DFT results

Task: estimate the r2SCAN, against HSE06's band edges result for interstitial Ni in Ba2Y2O5 (space group C2/m).
Answer: depth of the donor charge transition level from the CBM 1.08 eV and depth of the deepest CTL from the closest band edge 1.85 eV

Q: What does r2SCAN+rVV10 give for GaDy (space group #63) (remark: 4f levels left out)?
A: The calculated VBM–CBM gap is 0.0 eV.